Relaxed structures from a DFT study of the reaction Al(CH3)2* → AlCH3* + CH3(g) (desorption of a radical) at a surface P atom on otherwise clean InP(110)

They can include metastable forms and reference structures, such as a clean host or a free molecule. Learned potentials proposed many of the starting structures, and made any amorphous part.

A slab (AlC3H21In30P30), relaxed in r2SCAN+rVV10 with the first 24 atoms held:
85
Lattice="12.4857 0 0 0 11.7716 0 0 0 27.5" pbc="T T F"
H 0 1.01 6
H 4.162 1.01 6
H 8.324 1.01 6
H 0 6.896 6
H 4.162 6.896 6
H 8.324 6.896 6
H 2.081 3.589 6.261
H 6.243 3.589 6.261
H 10.405 3.589 6.261
H 2.081 9.475 6.261
H 6.243 9.475 6.261
H 10.405 9.475 6.261
In 0 0 7.429
In 4.162 0 7.429
In 8.324 0 7.429
P 2.081 4.414 7.429
P 6.243 4.414 7.429
P 10.405 4.414 7.429
In 0 5.886 7.429
In 4.162 5.886 7.429
In 8.324 5.886 7.429
P 2.081 10.3 7.429
P 6.243 10.3 7.429
P 10.405 10.3 7.429
P -0.001 1.386 9.534
P 4.164 1.386 9.536
P 8.324 1.39 9.532
In 2.082 2.855 9.461
In 6.243 2.866 9.48
In 10.404 2.866 9.48
P -0.001 7.286 9.528
P 4.163 7.267 9.542
P 8.322 7.276 9.533
In 6.236 8.747 9.476
In 2.092 8.75 9.483
In 10.399 8.752 9.478
P 2.085 4.345 11.538
P 6.245 4.309 11.587
P 10.401 4.311 11.594
In 4.185 5.81 11.625
In 8.318 5.798 11.588
In 12.472 5.804 11.576
P 2.083 10.173 11.611
P 6.248 10.18 11.594
P 10.398 10.183 11.596
In 0.001 11.653 11.571
In 4.167 11.656 11.576
In 8.319 11.674 11.579
P 0.001 1.396 13.636
P 8.29 1.407 13.649
In 2.101 2.849 13.589
P 4.177 1.389 13.652
In 10.387 2.846 13.723
P 4.174 7.213 13.729
P 0.013 7.289 13.67
P 8.316 7.275 13.682
In 6.208 8.738 13.745
In 10.397 8.749 13.75
In 6.216 2.931 13.765
In 2.141 8.736 13.776
In 8.283 5.377 15.34
In 12.348 5.396 15.3
In 4.173 11.292 15.347
In 8.318 11.291 15.305
In 12.474 11.289 15.318
P 2.118 4.327 15.714
In 4.339 5.805 15.887
P 6.248 4.122 15.995
P 10.356 4.105 15.979
P 6.25 10.04 15.967
P 10.397 10.046 15.963
P 2.075 10.064 15.974
H 11.976 1.761 16.925
H 4.534 1.871 17.045
Al 2 2.452 17.079
H 3.069 7.491 17.631
C 0.304 1.667 17.651
C 3.693 1.726 17.731
C 4.033 6.985 17.681
H 4.822 7.734 17.762
H 0.419 0.62 17.955
H 3.614 0.67 18.013
H 12.423 2.196 18.54
H 3.989 2.26 18.644
H 4.064 6.331 18.552

A slab (AlC2H18In30P30, net moment 1 μB), relaxed in r2SCAN+rVV10 with the first 24 atoms held:
81
Lattice="12.4857 0 0 0 11.7716 0 0 0 27.5" pbc="T T F"
H 0 1.01 6
H 4.162 1.01 6
H 8.324 1.01 6
H 0 6.896 6
H 4.162 6.896 6
H 8.324 6.896 6
H 2.081 3.589 6.261
H 6.243 3.589 6.261
H 10.405 3.589 6.261
H 2.081 9.475 6.261
H 6.243 9.475 6.261
H 10.405 9.475 6.261
In 0 0 7.429
In 4.162 0 7.429
In 8.324 0 7.429
P 2.081 4.414 7.429
P 6.243 4.414 7.429
P 10.405 4.414 7.429
In 0 5.886 7.429
In 4.162 5.886 7.429
In 8.324 5.886 7.429
P 2.081 10.3 7.429
P 6.243 10.3 7.429
P 10.405 10.3 7.429
P 4.171 1.383 9.533
P 8.313 1.384 9.534
In 2.084 2.845 9.456
In 10.399 2.848 9.462
In 6.242 2.87 9.477
P 4.167 7.264 9.549
P 8.32 7.269 9.544
P 12.484 7.311 9.501
In 6.242 8.748 9.481
In 2.103 8.754 9.479
In 10.384 8.759 9.481
P -0.001 1.371 9.564
P 2.082 4.344 11.519
P 10.398 4.344 11.531
In 12.483 5.813 11.522
P 6.243 4.304 11.584
In 4.186 5.804 11.635
In 8.296 5.81 11.629
P 6.243 10.13 11.633
P 2.116 10.186 11.602
P 10.372 10.196 11.603
In 0.005 11.62 11.606
In 4.199 11.663 11.579
In 8.285 11.671 11.586
P 12.482 7.442 13.511
P 4.197 1.405 13.643
In 2.133 2.871 13.586
In 10.354 2.874 13.604
P 8.283 1.414 13.652
P 12.482 1.411 13.74
In 2.207 8.728 13.741
In 10.274 8.733 13.736
In 6.237 2.979 13.787
P 4.163 7.112 13.798
P 8.313 7.127 13.792
In 6.234 8.632 13.784
In 0.005 5.604 15.117
In 12.475 11.177 15.332
In 4.176 11.288 15.303
In 8.297 11.287 15.303
P 1.925 4.148 15.798
P 10.599 4.129 15.836
In 4.28 5.649 15.99
In 8.202 5.604 15.987
P 2.111 10.017 15.953
P 6.236 10.026 15.958
P 10.357 10.01 15.957
P 6.194 3.994 16.071
Al 0.035 2.732 16.189
C 0.052 1.406 17.634
H 2.81 7.326 17.57
H 0.951 0.788 17.705
H 11.654 0.766 17.712
C 3.798 6.887 17.697
H 4.534 7.688 17.775
H 0.045 2.029 18.539
H 3.821 6.277 18.6

A slab (AlC2H18In30P30, net moment 1 μB), relaxed in r2SCAN+rVV10 with the first 24 atoms held:
81
Lattice="12.4857 0 0 0 11.7716 0 0 0 27.5" pbc="T T F"
H 0 1.01 6
H 4.162 1.01 6
H 8.324 1.01 6
H 0 6.896 6
H 4.162 6.896 6
H 8.324 6.896 6
H 2.081 3.589 6.261
H 6.243 3.589 6.261
H 10.405 3.589 6.261
H 2.081 9.475 6.261
H 6.243 9.475 6.261
H 10.405 9.475 6.261
In 0 0 7.429
In 4.162 0 7.429
In 8.324 0 7.429
P 2.081 4.414 7.429
P 6.243 4.414 7.429
P 10.405 4.414 7.429
In 0 5.886 7.429
In 4.162 5.886 7.429
In 8.324 5.886 7.429
P 2.081 10.3 7.429
P 6.243 10.3 7.429
P 10.405 10.3 7.429
P 0.001 1.381 9.526
P 4.176 1.385 9.543
P 8.311 1.383 9.543
In 10.401 2.85 9.462
In 2.087 2.855 9.471
In 6.244 2.881 9.49
P 0.002 7.313 9.499
P 8.307 7.272 9.541
In 2.116 8.745 9.474
In 10.378 8.745 9.473
In 6.232 8.758 9.49
P 4.174 7.256 9.552
P 10.402 4.355 11.535
In 0.007 5.823 11.522
In 0.001 11.574 11.514
P 2.087 4.347 11.552
P 6.241 4.333 11.603
In 8.314 5.823 11.62
P 2.121 10.169 11.591
P 10.365 10.167 11.592
In 4.188 11.665 11.595
In 8.293 11.661 11.595
In 4.168 5.829 11.66
P 6.241 10.128 11.654
P 0.002 1.347 13.501
P 0.025 7.434 13.543
In 2.045 2.835 13.609
In 10.433 2.798 13.555
P 4.155 1.406 13.667
P 8.298 1.415 13.655
In 6.209 2.908 13.744
P 4.12 7.163 13.82
P 8.377 7.221 13.786
In 6.208 8.656 13.829
In 2.16 8.838 13.817
In 10.4 8.853 13.823
In 0.036 5.564 15.114
In 8.324 11.302 15.339
In 8.251 5.283 15.432
In 4.157 11.299 15.362
In 12.482 11.671 15.59
P 10.582 4.123 15.789
P 1.891 4.071 15.857
P 6.21 4.017 16.042
In 4.228 5.667 15.968
P 6.246 10.056 15.982
P 2.029 10.165 16.004
P 10.447 10.166 16.008
Al 0.006 2.858 16.844
H 2.892 7.39 17.604
C 3.83 6.851 17.735
H 4.636 7.572 17.87
H 3.767 6.198 18.605
C 12.395 2.728 18.787
H 11.527 2.151 19.112
H 0.806 2.257 19.195
H 12.315 3.73 19.221
